Simulation summary

transition-state theory with Eckart tunneling on r2SCAN-D4//ωB97X-D3(BJ) gives the oxidative addition Mo(C6H6)(CO)2(g) + CH3CH2I(g) → Mo(C2H5)(C6H6)I(CO)2(g) (remark: the same calculation in ωB97M-V missed its lab check on rates; may be far slower at low pressure; backside and radical paths weren't searched) a log₁₀[k∞(100 °C)/(cm³ molec⁻¹ s⁻¹)] of -16.1, a log₁₀[k∞(200 °C)/(cm³ molec⁻¹ s⁻¹)] of -16.0, a log₁₀[k∞(300 °C)/(cm³ molec⁻¹ s⁻¹)] of -15.8 and a log₁₀[k∞(400 °C)/(cm³ molec⁻¹ s⁻¹)] of -15.7.
HSE06 ΔSCF on r2SCAN geometries gives an O atom (neighbours Ga at 1.93 Å (which has 3 O), Ga at 1.93 Å (6 O), In at 2.19 Å (6 O); 3.29 Å from the defect) at an O vacancy with one H 3.2 Å away (charge -1; as H on metal; the missing O was bonded to 3 In and 1 Ga; the metals nearest to the vacant site are Ga at 1.7 Å, In at 1.8 Å, In at 2.5 Å, Ga at 3.6 Å and Ga at 3.7 Å) in indium gallium oxide (amorphous, 1 In per 1 Ga) (remark: not checked against measurements; a learned potential made the glass; metals trap two of the electrons, and in HSE06 such forms are almost never as stable as charge +1; without the cell's charged background, about 0.2 eV higher per unit of positive charge) an O 1s core-level shift (CLS) from the mean O binding energy in the pristine film of -0.69 eV.
r2SCAN+rVV10//rev-vdW-DF2 gives bond scission in SiCl2* yielding SiCl* + Cl* on Si-terminated HfSi(210) (axes chosen so that b < c < a) (remark: the same calculation in rev-vdW-DF2 missed its lab check) an ETS − EIS, with the adsorbed reactant as initial state of 0.17 eV and a transition-state energy referenced to the vapor-phase reactant of -2.68 eV.
r2SCAN ΔSCF gives an O atom (bonded to 1 Pt at 2.05 Å and 2 Zr at 2.07 to 2.14 Å; 2.1 Å into the amorphous ZrO2 from the electrode's outer plane) in a stack of amorphous ZrO2 between Pt(111) electrodes (remark: atoms' shifts narrowly missed their lab check; one small model of the interface; the shift's zero is unsure by a few tenths of an eV) an O 1s XPS chemical shift referenced to the average binding energy of amorphous ZrO2 sites 3 to 5.5 Å from the metal of 0.04 eV.
r2SCAN on HSE06 geometries gives a ruthenium substitutional on gallium in zinc-blende GaP (charge -1, spin 1, about C3v symmetry, nucleus: P with 1 Ru at 2.30 Å and 3 Ga at 2.33 to 2.37 Å, 2.3 Å from the atom with the most spin, mean of 3 alike) (remark: the ground state is unsure; the isotropic part lacks core polarization) an isotropic ³¹P hyperfine coupling constant of 55.5 MHz and a ³¹P anisotropic hyperfine coupling constant b (A∥ = a + 2b) of 11.3 MHz.
ωB97X-D3(BJ) predicts that the transition state of the gas-phase protolysis Rh(acac)(cod) + (CH3)2NNH2 → Rh(CH3N(CH3)NH)(cod) + Hacac (singlet path; Hacac: acetylacetone (enol), acac: acetylacetonate, cod: 1,5-cyclooctadiene) has an imaginary frequency ν‡ (absolute value) of 110 cm-1 and a Σq_Hirshfeld (atoms of reactant 1) of 0.13 e.
r2SCAN+SOC + Boltzmann transport gives L12 Ir3Sc (remark: the same calculation in r2SCAN missed its lab check) an electron-phonon resistivity ρe-ph at T = 295 K of 28.0 μΩ·cm and an electron-phonon resistivity ρe-ph at T = 373 K of 35.2 μΩ·cm.
DFT-r2SCAN gives Pt on Hf's site in HfB2 [P6/mmm] (remark: not checked against measurements; may not be converged with the cell's size) a heat of solution of platinum (references: bulk Pt and bulk Hf) of 5.77 eV.
DFT-r2SCAN predicts that interstitial oxygen near the interface between HfO2 and Si(001) (0.9 Å into the amorphous HfO2 from interface 2, the lower (001) face of Si against HfO2, bonded to 1 Hf + 1 Si at charge 0, bonded to 1 Hf + 1 Si at charge -2, Fermi level at the VBM of Si, against O2 molecules) (remark: one site in one model; not checked against measurements) has an E^f (q = -2) of -0.97 eV.
r2SCAN on HSE06 geometries gives F on O's site next to N on O's site in monoclinic ZrO2 [P21/c] (charge -1, spin 1/2, on the O site with 4 Zr at a mean 2.21 Å and the O site with 3 Zr at a mean 2.09 Å, about C1 symmetry, nucleus: Zr with 7 O at 2.08 to 2.26 Å, 3.24 Å from the atom with the most spin) (remark: not checked against measurements) an e²qQ/h (⁹¹Zr) of -14.9 MHz.
DFT-r2SCAN gives dissolved Cd in Ta2C [P-3m1] (rich limits set by the pure elements or spontaneous vacancies, ignoring other compounds) (remark: this method missed its lab check) an equilibrium activation energy Q for diffusion via Ta vacancies in the Ta-rich limit, measured from its lowest-energy site of 8.37 eV and a C-rich equilibrium activation enthalpy of diffusion via V_Ta, with its most stable site as the zero of energy of 7.27 eV.
transition-state theory with Eckart tunneling on PW6B95-D3(BJ)//ωB97X-D3(BJ) gives the protonolysis reaction AlH2(C2H5)(g) + H2(g) → AlH3(g) + C2H6(g) (remark: the same calculation in ωB97M-V missed its lab check on rates) a log₁₀[k∞(100 °C)/(cm³ molec⁻¹ s⁻¹)] of -25.6, a log₁₀[k∞(200 °C)/(cm³ molec⁻¹ s⁻¹)] of -22.9, a log₁₀[k∞(300 °C)/(cm³ molec⁻¹ s⁻¹)] of -21.1 and a log₁₀[k∞(400 °C)/(cm³ molec⁻¹ s⁻¹)] of -19.7.
LAK on r2SCAN geometries predicts that an O atom (bonded to 3 In and 1 Zn; 3.31 Å from the defect) at an O vacancy (charge 0; the missing O was bonded to 2 In, 1 Ga and 1 Zn; nearest metals In at 2.3 Å, In at 2.4 Å, Zn at 2.5 Å, Ga at 3.0 Å and Zn at 3.2 Å) in amorphous In-Ga-Zn-O (In:Ga:Zn = 2:1:3) (remark: such values missed their lab check; a learned potential made the glass) has a ¹⁷O NMR quadrupolar coupling parameter C_Q of 2.58 MHz.
r2SCAN on HSE06 geometries gives a missing silicon atom in O4SiZr [I41/amd] (charge 0, spin 1, about C1 symmetry, nucleus: O with 1 Si at 1.64 Å and 2 Zr at 2.17 to 2.24 Å, 2.65 Å from the atom with the most spin) (remark: a lower, rearranged state exists; the state is in doubt) a ¹⁷O quadrupolar coupling constant CQ of -2.25 MHz and a spin-up minus spin-down electron count in the atom's Voronoi cell of 0.024 electrons.
HSE06 ΔSCF on r2SCAN+rVV10 geometries predicts that a C atom (in C8H17CoN2; bonded to 3 H and C; C-C 1.52 Å; one of 4 alike) of the adsorbed product of the step O-H* + Co(iPr-amd)2 → O-Co(iPr-amd)* + HiPr-amd (iPr-amd = N,N'-diisopropylacetamidinato) on OH-terminated α-cristobalite SiO2(101) bearing 4.9 single Si–OH groups per square nanometer (at a coverage of 0.61/nm²) (remark: its lab check passed, but had no case like this; the product may have lower forms) has a BE(C 1s) relative to E_vac of the surface prior to adsorption (single-line experimental calibration) of 290.09 eV.
r2SCAN+rVV10 predicts that a Pca2_1 HfO2 (101) slab in vacuum (8 cation layers) (polarization along c, fluorine substituted for oxygen 2:1 on both surfaces, 1 O replaced per surface per 36 Å² cell) (remark: not checked against measurements; the bare film is only metastable; it may have no barrier to the lower form; only metastable) has a Δ(E_vac − E_VBM) relative to the bare film (bulk VBM, mean of the two faces) of 1.84 eV.
PBEsol on HSE06 geometries gives a pair made of a phosphorus substitutional on silicon and hydrogen at an interstitial site in hafnon (HfO4Si) (charge -1, spin 1/2, about C1 symmetry, nucleus: Si with 4 O at 1.63 to 1.64 Å, 3.32 Å from the atom with the most spin) (remark: this charge is never the stable one) a spin-up minus spin-down electron count in the atom's Voronoi cell of 0.021 electrons.
DFT-r2SCAN predicts that a Ga atom (bonded to 4 O; 3.62 Å from the defect) at an O vacancy (charge 0; the missing O was bonded to 2 Ga and 1 Zn; nearest metals Ga at 1.6 Å, Zn at 1.8 Å, Ga at 2.3 Å, Ga at 2.5 Å and Zn at 3.4 Å) in gallium zinc oxide (amorphous, 2 Ga per 1 Zn) (remark: such values missed their lab check; a learned potential made the glass) has a nuclear quadrupole coupling constant C_Q of ⁷¹Ga of 21.2 MHz and a quadrupolar asymmetry parameter ηQ of 0.16.
transition-state theory on r2SCAN+rVV10 predicts that the reaction Si-O + HBr → Si-Br + H-O of one molecule with one Si-O bond in Si36F8O68 model of FSG (SiOF) containing 7 atom % F (representative scissile bond of 1.62 Å, attacked Si center 4-fold coordinated by O, departing O 2-fold by Si with a bond angle of 142°) (remark: not checked against measurements; the glass is a bond-switching model; the highest of 2 saddles; no tunnelling or back reaction) has a log10 prefactor (s⁻¹, incl. ZPE term, 25 °C) of 12.1, a log₁₀ k (k in s⁻¹, from the reactant complex, 400 °C) of -4.8, a log10 of the rate in s⁻¹, normalized per bond, at the equilibrium gas loading for 1 bar and 400 °C of -8.3, a log10 prefactor (s⁻¹, incl. ZPE term, 400 °C) of 11.7, a log₁₀ k (k in s⁻¹, from the reactant complex, 900 °C) of 2.1 and a log10 of the rate in s⁻¹, normalized per bond, at the equilibrium gas loading for 1 bar and 900 °C of -2.5.
DFT-r2SCAN gives an O atom (bonded to 3 Ga at 1.85 to 2.33 Å) in indium gallium oxide (amorphous, 1 In per 2 Ga) (undefected host, quenched structure no. 4) (remark: such values missed their lab check; a learned potential made the glass) a ¹⁷O NMR quadrupolar coupling parameter C_Q of 4.08 MHz and a quadrupolar asymmetry parameter ηQ of 0.50.
DFT-r2SCAN gives an O atom (bonded to 1 Ga and 2 Zn; 3.65 Å from the defect) at an O vacancy holding two H (charge +2; as one H on metal and a hydroxyl; the missing O was bonded to 1 Ga and 2 Zn; nearest metals Ga at 1.9 Å, Zn at 2.0 Å, Zn at 2.5 Å, Ga at 3.3 Å and Zn at 3.4 Å) in amorphous In-Ga-Zn-O (In:Ga:Zn = 1:1:2) (remark: not checked against measurements; a learned potential made the glass; without the cell's charged background, about 0.2 eV higher per unit of positive charge; with the core hole its sign may differ) an initial-state O 1s core-level shift (CLS) from the mean O binding energy in the defect-free film of -0.16 eV and an O 1s BE shift (initial state only, same atom, defective minus pristine) of 0.17 eV.
transition-state theory on HSE06-D3(BJ)//r2SCAN+rVV10 gives the reaction SiH4(g) → SiH3* + H* (dissociative adsorption) at the two atoms of one dimer (bare As and bare As) on bare AlAs(001)-c(4×4)β (the block's centre dimer, cell area 1.28 nm²) (remark: r2SCAN+rVV10 missed its lab check on barriers) a log10(r/s⁻¹) per free site from the gas at 1 Torr and 400 °C of -5.9, a log10(r/s⁻¹) per free site from the gas at 1 Torr and 550 °C of -4.1, a log10(r/s⁻¹) per free site from the gas at 1 Torr and 700 °C of -2.9, a log10 k for the surface reaction of the adsorbed reactant (k in s⁻¹, 400 °C) of 0.5, a log10 k for the surface reaction of the adsorbed reactant (k in s⁻¹, 550 °C) of 2.5 and a log10 k for the surface reaction of the adsorbed reactant (k in s⁻¹, 700 °C) of 3.9.
r2SCAN+rVV10 predicts that a parallel bilayer of CdI2-type CaCl2 sliding from AbC AbC to AbC BcA stacking (sites lettered from the bottom, anions in capitals) (remark: not checked against measurements) has an interlayer binding energy (in AbC BcA stacking) of 9.99 meV/Å², a sliding barrier starting from the AbC BcA stacking configuration of 24.01 meV per unit cell, a sliding barrier per area (out of AbC BcA stacking) of 1.669 meV/Å², a sliding barrier out of AbC AbC stacking of 10.36 meV per unit cell and a peak interlayer shear stress (out of AbC BcA stacking) of 331 MPa.
HSE06 ΔSCF gives an N atom (bonded to 2 Si at 1.73 to 1.74 Å and 1 Ga at 1.88 Å; 0.0 Å from the defect's centre; 1.1 Å into the amorphous Si3N4 from the interface at the Ga face (0001) of GaN) at an N dangling bond (backed by two Si and one Ga) (charge -1; 1.1 Å into the amorphous Si3N4 from the interface at the Ga face (0001) of GaN) in a stack of Si3N4 on polar GaN surfaces (remark: atoms' shifts narrowly missed their lab check; one small model of the interface; includes this model's interface dipole) a N 1s binding energy shift referenced to the average in the interior of defect-free GaN of -1.51 eV.
transition-state theory on r2SCAN+rVV10 predicts that a single Cu adatom at a triangular-microfacet step edge (B step) on the (0001) face of Re (remark: this method missed its lab check on barriers) has a per-path rate constant for adatom hopping on the terrace at 25 °C of 4.2e+09 s⁻¹, a per-path rate constant for adatom hopping on the terrace at 100 °C of 1.5e+10 s⁻¹ and a per-path rate constant for adatom hopping on the terrace at 250 °C of 6.3e+10 s⁻¹.
r2SCAN ΔSCF on r2SCAN+rVV10 geometries predicts that an O atom (in HO2; bonded to O, and to Ga of the surface; accepting an H bond from O) of the adsorbed product of the step OH* + H2O2 → OOH* + H2O on hydroxyl-covered β-Ga2O3(010) slab with 5.8 terminal and 5.8 bridging OH per nm² of surface (at a coverage of 0.73/nm²) (remark: its lab check passed, but had no case like this; the product may have lower forms) has an initial-state O 1s chemical shift referenced to the substrate signal of 0.99 eV.
RPBE//rev-vdW-DF2 predicts that the surface dissociation step Ti(CH3)Cl2* + * → Ti(CH3)Cl* + Cl* on N/Ti-terminated TiN(100) has an ETS − EIS, with the adsorbed reactant as initial state of 1.02 eV.
r2SCAN+rVV10 gives the reaction Ge2H6(g) + Cl* → GeH3* + GeH3Cl(g) (exchange with a surface group; the two bonds swap partners) at a surface Ge atom on Cl/Ge(001)-(2×1) (in-plane supercell area 2.56 nm²) (remark: the saddle covers only a later part of the step) a d(Ge–Ge) at the TS (bond formed) of 2.91 Å, a transition-state interatomic distance of the Ge–Cl bond made in the reaction of 2.51 Å, a TS bond length of the Ge–Ge bond that is cleaved of 2.69 Å, a TS bond length of the Ge–Cl bond that is cleaved of 3.57 Å and a lower limit of the transition-state imaginary frequency of 200 cm-1.
PBE0-D3(BJ)/SMD//B3LYP-D4 gives the reaction in which Br2 oxidises the Ge–Ge bond of the germanium model fragment GeH2(GeH3)-GeH3 in an aqueous medium (oxidation by a one-step mechanism, 1 mol dm⁻³ etchant, 3 explicit water molecules added) (remark: this method missed its lab check) a reactant-complex free energy at 25 °C, referenced to the free reactants of 26.6 kJ mol⁻¹, an activation Gibbs energy ΔG‡ with respect to separated reactants, 2 Ge–Br bonds forming as Ge–Ge and Br–Br bonds break, 25 °C of 69.9 kJ mol⁻¹ and a Gibbs free energy of the product complex relative to the separated reactants at 25 °C of -186.2 kJ mol⁻¹.
PBEsol at r2SCAN's lattice gives a pair made of a boron substitutional on gallium and a tin substitutional on gallium in zinc-blende AsGa (Cs-symmetric defect, net charge +1) an average B–As bond length (4 bonds of the defect B, 64-site supercell, single k-point) of 2.161 Å.
rev-vdW-DF2 gives an ordered monolayer of the alcohol C12H26O (R-OH → RO* + H*, R = dodecyl, H* on a surface anion) on bare MgO(100) (3.25 molecules per nm², 2 per cell) (remark: protons moved, so the layer isn't quite the equation's product) a number of gauche torsions along the tails, Ng of 0 per cell, an average number of molecule–surface bonds of 1 per molecule and an average O(molecule)–Mg(surface) bond distance of 2.12 Å.
r2SCAN+rVV10 predicts that the band of the free N-H stretch of hydrogen-bonded NH2 bonded to Hf and Si (one mode per cell) at the reacting site before the step N-HfCl(NH2)2* + NH3 → N-Hf(NH2)3* + HCl (earlier: HfCl4 binds at N-H and loses Cl as HCl, then NH3 replaces the grafted group's Cl with NH2, releasing HCl (twice)) on β-Si3N4(0001) with surface densities of 6.0 nm⁻² for NH2 and 6.0 nm⁻² for NH (1.5 nm² per periodic cell) (remark: such values missed their lab check in r2SCAN+rVV10) has a band position (harmonic approximation) of 3461 cm-1 and an ω_harm (D in place of H) of 2531 cm-1.